crystal; space group; method; result
FeMnOTe; P21/m; r2SCAN; "local magnetic moment on Mn 3.82 μ_B; local magnetic moment on Fe -2.88 μ_B; local magnetic moment on Te -0.05 μ_B"
RuGaCu2O4; P-3m1; r2SCAN; local magnetic moment on Ru 0.67 μ_B
UCuRbS3; Cmcm; r2SCAN; local magnetic moment on Cu -0.04 μ_B
BiU2O2; I4/mmm; r2SCAN; "local magnetic moment on Bi -0.19 μ_B; local magnetic moment on U 2.06 μ_B; local magnetic moment on O -0.05 μ_B"
NpCeBa2O6; Fm-3m; r2SCAN; "local magnetic moment on Ce 0.09 μ_B; local magnetic moment on Np 2.50 μ_B"
Ni6CoFe2Y3; R-3m; r2SCAN; "local magnetic moment on Fe 2.89 μ_B; local magnetic moment on Co 1.57 μ_B; local magnetic moment on Ni 0.46 μ_B"
UCoRbS3; Cmcm; r2SCAN; "local magnetic moment on Co 1.93 μ_B; local magnetic moment on U -1.99 μ_B"
TiNbO4; I-4m2; r²SCAN+U; "local magnetic moment on Ti 0.54 μ_B; local magnetic moment on Nb 0.08 μ_B"
UY3Tl3Se8; R-3m; r²SCAN+rVV10; local magnetic moment on U 2.00 μ_B
Cr3MnP6Te2O24; P1; r²SCAN+U; local magnetic moment on Mn 4.02 μ_B
AlCeH6; R-3; r2SCAN; local magnetic moment on Ce 0.91 μ_B
TiPu3Na4S8; C2/m; r2SCAN; local magnetic moment on Ti 0.90 μ_B
NpNCl; R-3m; r²SCAN+rVV10; "local magnetic moment on Np 2.62 μ_B; local magnetic moment on N -0.18 μ_B"
GaFeMn2; Imm2; r2SCAN; "local magnetic moment on Fe 1.70 μ_B; local magnetic moment on Ga -0.07 μ_B"
AlPd3Ti2; P2/m; r2SCAN; local magnetic moment on Ti 0.66 μ_B
CoCr; Pm-3m; r2SCAN; "local magnetic moment on Cr 1.80 μ_B; local magnetic moment on Co 1.26 μ_B"
RhOsCe2As2O2; P-4m2; r2SCAN; local magnetic moment on Ce 0.84 μ_B
FeCoY2O6; C2/m; r²SCAN+U; "local magnetic moment on Co 0.19 μ_B; local magnetic moment on Fe 3.91 μ_B"